Computed values

Task: estimate the r2SCAN+D3(BJ) result for a neutral Sc vacancy in Y3ScO6 (space group Cmc21) (40-atom cell, from the pure elements) (remark: doubtful: it includes the strain energy of another functional's geometry).
Answer: formation energy 12.81 eV

Q: What does PBEsol+DMFT give for distrontium cuprate (space group No. 71)?
A: The largest lasting moment of a d shell in the paramagnet is 0.140 μB, the largest instantaneous moment of a d shell is 0.759 μB and the mass enhancement of the quasiparticles is 1.611.